When a C atom (bonded to 2 H and 2 C; 1.5 Å above the adsorbate-free surface's top heavy atom) of intact adsorbed butanal on 0.25 ML O(hcp)/Ru(0001)-(2×2) (θ = 0.99 nm⁻²) is calculated with r2SCAN on r2SCAN+rVV10 geometries, the Q$_{Bader}$ of C (ground state) is 0.00 e, the Bader charge of C with the core hole (hole charge included) is -1.08 e and the number of electrons gained by the adsorbate on core-hole formation from Bader analysis, which overestimates the charge transfer is 0.48.